First-principles data

compound & case & theory & remark & closest bonding distance of adsorbate O to surface Zr [Å] & d$_{min}$(H···O) of O-H···O hydrogen bonds, adsorbate H to acceptor [Å] & maximum change in O–H bond length upon adsorption [Å] \\
\hline
adsorbed H$_{2}$O on a bare monoclinic ZrO$_{2}$ (001) surface & undissociated, 0.93 molecules/nm² & r²SCAN+rVV10 & the surface is metastable, as it has a lower form; at best metastable, as a reacted form is lower in r2SCAN+rVV10 & 2.35 & 1.74 & 0.041 \\